First-principles data

Calculations on monoclinic ordered MgSn₀.₅Si₀.₅N₂ [P2₁] with GGA-PBEsol yield a Debye temperature from elastic wave velocities of 613.8 K.

With GGA-PBE, we obtain for hexagonal ClNTi₂ [P6̄m2] a Debye temperature from elastic wave velocities of 666.5 K.